| compound | space group | theory | remark | energy of formation [eV/atom] | measured |
|---|---|---|---|---|---|
| 84R-SiC | R3m | r2SCAN meta-GGA | - | -0.36 | SiC (phase not stated): formation enthalpy = -67 kJ/mol (298 K) |
| Mo2NbGe2 | P4/mbm | HSE06 hybrid DFT | doubtful: it includes the strain energy of another functional's geometry | -0.09 | - |
| MgZnSiAl2 | I4mm, #107 | RPA@r2SCAN | - | 0.03 | - |
| BaRu2Sb2 | I4/mmm, #139 | HSE06 hybrid DFT | doubtful: it includes the strain energy of another functional's geometry | -0.59 | - |